Q: What does G0W0@r²SCAN, before the exciton give for zinc-blende CdS (F-43m)?
A: The calculated fundamental gap from G0W0 without electron–hole interaction is 2.36 eV.

Q: What does G0W0@r²SCAN, before the exciton give for Cs2HfO3 (Cmcm, No. 63)?
A: The calculated fundamental gap from G0W0 without electron–hole interaction is 6.16 eV.

Q: What does G0W0@r²SCAN, before the exciton give for Na3BiO4 (P2/c, No. 13)?
A: The calculated fundamental gap from G0W0 without electron–hole interaction is 3.25 eV.

Q: What does G0W0@r²SCAN, before the exciton give for Hg2Cd2ZnSe5 (C2, No. 5)?
A: The calculated fundamental gap from G0W0 without electron–hole interaction is 0.94 eV.

Q: What does G0W0@r²SCAN, before the exciton give for C13H7NF4 (P-1, No. 2)?
A: The calculated fundamental gap from G0W0 without electron–hole interaction is 4.71 eV.

Task: estimate the G0W0@r²SCAN, before the exciton result for wollastonite-type CaGeO3.
Answer: calculated fundamental gap from G0W0 without electron–hole interaction 6.58 eV

Q: What does G0W0@r²SCAN, before the exciton give for beta-ZnMoO4?
A: The calculated fundamental gap from G0W0 without electron–hole interaction is 3.64 eV.

Task: estimate the G0W0@r²SCAN, before the exciton result for orthorhombic Sr2Ge.
Answer: calculated fundamental gap from G0W0 without electron–hole interaction 0.94 eV

Q: What does G0W0@r²SCAN, before the exciton give for TlSe-type TlInS2?
A: The calculated fundamental gap from G0W0 without electron–hole interaction is 1.99 eV.

Q: What does G0W0@r²SCAN, before the exciton give for Ca2Ge (Pnma)?
A: The calculated fundamental gap from G0W0 without electron–hole interaction is 0.95 eV.

Task: estimate the G0W0@r²SCAN, before the exciton result for La2O2Te (I4/mmm, No. 139).
Answer: calculated fundamental gap from G0W0 without electron–hole interaction 3.33 eV

Task: estimate the G0W0@r²SCAN, before the exciton result for Zr3WN6 (Ia-3, No. 206).
Answer: calculated fundamental gap from G0W0 without electron–hole interaction 1.69 eV

Q: What does G0W0@r²SCAN, before the exciton give for RbInTe2 (I4/mcm, No. 140)?
A: The calculated fundamental gap from G0W0 without electron–hole interaction is 2.35 eV.

Task: estimate the G0W0@r²SCAN, before the exciton result for β-Al2TiO5 (Cmcm, No. 63).
Answer: calculated fundamental gap from G0W0 without electron–hole interaction 5.73 eV

Task: estimate the G0W0@r²SCAN, before the exciton result for La2Te2S (Cmc21, No. 36).
Answer: calculated fundamental gap from G0W0 without electron–hole interaction 2.32 eV

Task: estimate the G0W0@r²SCAN, before the exciton result for Na8Al6Si6O25 (R3).
Answer: calculated fundamental gap from G0W0 without electron–hole interaction 4.68 eV

Q: What does G0W0@r²SCAN, before the exciton give for ZrSnO4 (P2/c, No. 13)?
A: The calculated fundamental gap from G0W0 without electron–hole interaction is 5.71 eV.

Q: What does G0W0@r²SCAN, before the exciton give for C6H7O2N3 (P212121)?
A: The calculated fundamental gap from G0W0 without electron–hole interaction is 3.07 eV.

Task: estimate the G0W0@r²SCAN, before the exciton result for Sr5Ga6O14 (P21/c).
Answer: calculated fundamental gap from G0W0 without electron–hole interaction 5.62 eV

Task: estimate the G0W0@r²SCAN, before the exciton result for Li2B2Se5 (C2/c, No. 15).
Answer: calculated fundamental gap from G0W0 without electron–hole interaction 2.92 eV

Q: What does G0W0@r²SCAN, before the exciton give for BaAl2SiS6 (P1, No. 1)?
A: The calculated fundamental gap from G0W0 without electron–hole interaction is 4.67 eV.

Q: What does G0W0@r²SCAN, before the exciton give for elpasolite K2NaYF6?
A: The calculated fundamental gap from G0W0 without electron–hole interaction is 11.00 eV.

Task: estimate the G0W0@r²SCAN, before the exciton result for Li2CdGeS4 (Pmn21, No. 31).
Answer: calculated fundamental gap from G0W0 without electron–hole interaction 4.11 eV

Q: What does G0W0@r²SCAN, before the exciton give for K3PO4 (Pnma, No. 62)?
A: The calculated fundamental gap from G0W0 without electron–hole interaction is 7.41 eV.